DFT results

Formula & Symmetry & Case & Method & Remark & Result \\
\hline
cubic CdO & Fm-3m & - & LDA & - & DOS near E_F (about ±0.4 eV) 0.303 states/eV per atom \\
hexagonal FeCo3Ni3 & P63/m & -3.6% isotropic strain within the (0001) plane & PBEsol & - & DOS near E_F (about ±0.4 eV) 0.834 states/eV per atom; degree of spin polarisation around E_F -43.80 %; largest atomic spin magnetic moment 2.538 μ_B; strain energy per atom 48.82 meV atom⁻¹; direction-averaged in-plane stress σ_ip (positive for tension) -22.42 GPa \\
monoclinic BaGd2Te3 & C2/m & - & HSE06 & - & DOS near E_F (about ±0.4 eV) 0.336 states/eV per atom; largest atomic spin magnetic moment 7.262 μ_B \\
orthorhombic AgGa6Sn & Amm2 & - & r2SCAN & - & DOS near E_F (about ±0.4 eV) 0.354 states/eV per atom \\
Sc4CSeS2 & Cmmm & - & HSE06 & - & DOS near E_F (about ±0.4 eV) 0.254 states/eV per atom \\
trigonal BaLuP2O8 & P-3m1 & - & LDA & - & DOS near E_F (about ±0.4 eV) 0.759 states/eV per atom \\
UWB4 & Cmmm & +2% biaxial strain in the (001) plane & BLYP & - & DOS near E_F (about ±0.4 eV) 0.872 states/eV per atom; degree of spin polarisation around E_F 19.93 % \\
rhombohedral Ba4BiO6 & R-3c & -1.2% isotropic strain within the (10-10) plane & r2SCAN & - & DOS near E_F (about ±0.4 eV) 0.235 states/eV per atom; strain energy per atom 2.430 meV atom⁻¹; direction-averaged in-plane stress σ_ip (positive for tension) -1.755 GPa \\
orthorhombic RhNiPt2Al4 & Imm2 & - & SG4 & - & DOS near E_F (about ±0.4 eV) 0.428 states/eV per atom \\
tetragonal Sn13C & I-4m2 & under an applied pressure of 4 GPa & TASK & - & DOS near E_F (about ±0.4 eV) 0.147 states/eV per atom \\
monoclinic CoIrPt4Al8 & C2/m & - & HSE06 & - & DOS near E_F (about ±0.4 eV) 0.129 states/eV per atom \\
rhombohedral Cd4La3GdPd8 & R-3m & - & LDA (VWN) & - & DOS near E_F (about ±0.4 eV) 0.566 states/eV per atom; degree of spin polarisation around E_F -15.07 %; largest atomic spin magnetic moment 6.945 μ_B \\
trigonal Ti2SiMoC4 & P3m1 & -1% isotropic strain within the (0001) plane & PBEsol & - & DOS near E_F (about ±0.4 eV) 0.378 states/eV per atom; strain energy per atom 2.393 meV atom⁻¹; direction-averaged in-plane stress σ_ip (positive for tension) -3.164 GPa \\
trigonal V6NiP & P3 & - & r2SCAN & - & DOS near E_F (about ±0.4 eV) 1.033 states/eV per atom; energy relative to the Pm-3 ordering -16.98 meV atom⁻¹ \\
hexagonal Zr5Sb4 & P63/mcm & -3% (11-20) biaxial strain, out-of-plane dimension fixed & r2SCAN & - & DOS near E_F (about ±0.4 eV) 0.535 states/eV per atom; strain energy per atom 35.41 meV atom⁻¹; direction-averaged in-plane stress σ_ip (positive for tension) -9.149 GPa \\
tetragonal Pt2Pd8MgInGe2 & I4/mmm & +3.6% (001) biaxial strain, out-of-plane dimension fixed & MS-B86bl & - & DOS near E_F (about ±0.4 eV) 0.701 states/eV per atom \\
orthorhombic Pt5Cu2Al7 & Cmmm & - & r2SCAN & - & DOS near E_F (about ±0.4 eV) 0.227 states/eV per atom \\
α-Ta3Ge & - & - & LDA & - & DOS near E_F (about ±0.4 eV) 0.669 states/eV per atom \\
Sn9Si7 & P3m1 & +1.5% biaxial strain in the (0001) plane & r2SCAN & - & DOS near E_F (about ±0.4 eV) 0.129 states/eV per atom; strain energy per atom 4.568 meV atom⁻¹; direction-averaged in-plane stress σ_ip (positive for tension) 1.689 GPa \\
monoclinic YSc2Hf3N6 & C2/m & +1% isotropic strain within the (010) plane & BEEF-vdW & - & DOS near E_F (about ±0.4 eV) 0.249 states/eV per atom \\
monoclinic ordered Hf2.5Ti1.5Cr3 & Pm & - & r2SCAN & - & DOS near E_F (about ±0.4 eV) 1.123 states/eV per atom \\
LaFe3O4 & Pm-3n & on the lattice of LaAg3O4 & r2SCAN & doubtful: the run may have ended in a false, metastable or unconverged electronic or spin state & DOS near E_F (about ±0.4 eV) 0.691 states/eV per atom; degree of spin polarisation around E_F -95.96 %; largest atomic spin magnetic moment 3.498 μ_B \\
cubic Pd2Sn3Pb & Pn-3m & - & r2SCAN & doubtful & DOS near E_F (about ±0.4 eV) 0.380 states/eV per atom \\
tetragonal Ba2MnZn2As2O2 & I4/mmm & AFM, alternating (001) planes & PBEsol & - & DOS near E_F (about ±0.4 eV) 0.293 states/eV per atom; largest atomic spin magnetic moment 4.102 μ_B; E − E_FM (FM-initialized reference) -6.61 meV per Mn atom \\